First-principles data

## NaGaSi7 [#12]
r²SCAN results
cell volume per atom: 20 Å3/atom

## Al(CO3)F [#174]
HSE06 results
theoretical band gap E_g: 8.0 eV

## TlScZr2Se6 [#148]
HSE06 results
theoretical E_g (direct): 2.16 eV

## MgZnTiGeN4 [#82]
HSE06, on the structure from r2SCAN, of the electrons alone, at long wavelengths results
HSE06-calculated refractive-index anisotropy Δn: 0.019
HSE06 refractive index: 2.355

## Hf4Ti2RhIr5Bi2Sb4 [#115]
r2SCAN with the gap of HSE06, with independent particles results
imaginary refractive index k of the film at 365 nm: 2.29
film refractive index at 365 nm: 4.18

## Ba2LaMoO6 [#12]
r2SCAN+U results
theoretical band gap E_g: 1.1 eV

## Cu2GaRhO4 [#164]
r2SCAN+U results
theoretical E_g (direct): 1.91 eV

## Ag2Sc3AsTe4 [R-3m]
r2SCAN+rVV10 results
density: 6.29 g/cm^3
decomposition energy ΔE_d (compound minus competing phases): 23 meV/atom
cohesive energy: 4.25 eV atom⁻¹
density of states at the Fermi level: 0.09 per eV per atom

## TiV11Ga3Si [#8]
GGA-PBEsol results
ΔH_f: -0.3 eV atom⁻¹

## Gd2CuO4 [I4/mmm]
r2SCAN+U with the gap of HSE06, with independent particles results
imaginary refractive index k of the film at 365 nm: 0.35
film refractive index at 365 nm: 2.73

## vanadia (V2O5) [#15], temperature: 300
Boltzmann equation in PET-MAD, on a structure that the potential relaxed and DFT didn't results
off-diagonal fraction κ_OD/κ_L at 300 K (phonon Boltzmann transport, MLFF): 11.71 %
4ph share of the total scattering rate of heat-carrying phonons at 300 K (phonon BTE with an ML potential): 6.6 %
phonon MFP at 50% of cumulative κ_L at 300 K from the Boltzmann transport equation with an MLIP: 11.5 nm
lattice contribution to the a-axis thermal conductivity at 300 K (MLFF + BTE): 7.81 W/m·K
κ_L along b at 300 K (BTE, MLIP): 4.95 W/m·K
lattice contribution to the c-axis thermal conductivity at 300 K from Boltzmann transport theory with a machine learning potential (MLP): 4.59 W/m·K
observed: V2O5 (Pmmn): thermal conductivity = 4.4 W/(m K) (298 K)

## cubic tripotassium antimonide
r2SCANh results
theoretical band gap E_g: 1.7 eV
observed: band gap = 1.4 eV (cubic, p-type)